Simulation summary

PbSn2GeTe4 (Pm) | r²SCAN+rVV10 | largest eigenvalue of κ_lat (r2SCAN, phonon BTE, T = 300 K): 1.61 W/(m K)
Ga1 In1 K2 Sn4 (P2_12_12_1, No. 19) | r²SCAN+rVV10 | largest eigenvalue of κ_lat (r2SCAN, phonon BTE, T = 300 K): 1.19 W/(m K)